Calculated properties

We ran r2SCAN+D3(BJ) on TaWS3Te in #156 (remark: without LO-TO splitting) and found that its highest zone-center phonon frequency is 399 cm⁻¹.

We ran HSE on Pb6CdSTe6 in #160 (-0.75% biaxial strain in the (0001) plane) (remark: without LO-TO splitting) and found that its highest zone-center phonon frequency is 193 cm⁻¹.

When SnCSi in #44 is calculated with r²SCAN (remark: without LO-TO splitting), the highest zone-center phonon frequency is 613 cm⁻¹.

We ran MACE-MPA-0 (machine-learned potential) on NaBaBiWO6 in #216 (remark: without LO-TO splitting) and found that its highest zone-center phonon frequency is 831 cm⁻¹.

We ran PET-OMAD-S (machine-learned potential) on Ga2AsBi in #122 (remark: without LO-TO splitting) and found that its highest zone-center phonon frequency is 239 cm⁻¹.

We ran GGA-PBEsol on RbZnAs in #129 (remark: without LO-TO splitting) and found that its highest zone-center phonon frequency is 210 cm⁻¹.

We ran GGA-PBEsol on Zn6SeTe5 in P3m1 (remark: without LO-TO splitting) and found that its highest zone-center phonon frequency is 221 cm⁻¹.

When Sb3Al2N5 in #119 is calculated with r²SCAN (remark: without LO-TO splitting), the highest zone-center phonon frequency is 721 cm⁻¹.

We ran GGA-PBEsol on Mo4Ir3Pt in Fmm2 (remark: without LO-TO splitting) and found that its highest zone-center phonon frequency is 238 cm⁻¹.

We ran GGA-PBEsol on LaPtAs in I41md (+3% biaxial strain in the (110) plane) (remark: without LO-TO splitting) and found that its highest zone-center phonon frequency is 219 cm⁻¹.

When Ta2TiSi2C5 in #156 is calculated with r²SCAN (remark: without LO-TO splitting), the highest zone-center phonon frequency is 777 cm⁻¹.

When D019 Fe3Ga in #194 (+1.6% uniaxial strain along [0001]) is calculated with HISS (remark: doubtful; without LO-TO splitting), the highest zone-center phonon frequency is 280 cm⁻¹.